DFT results

Task: estimate the SG4 result for Ni3Ga (space group I4/mmm).
Answer: cell volume per atom 11.0 Å³/atom

Q: What does GFN1-xTB (tight binding) give for HgPb<sub>3</sub>Se<sub>2</sub>Te<sub>2</sub> (space group R3m)?
A: The cell volume per atom is 27.2 Å³/atom.